First-principles data

According to PET-MAD-S 1.6 (machine-learned potential), a sheet of C (+3% uniaxial strain along a shortest lattice vector, other dimensions held) has a lowest optical phonon at the zone centre (negative if imaginary) of 816.9 cm⁻¹. At the MACE-MPA-0 (machine-learned potential) level, orthorhombic PbLi₂O₂ (space group P2₁2₁2₁, no. 19) shows a lowest optical phonon at the zone centre (negative if imaginary) of 36.62 cm⁻¹.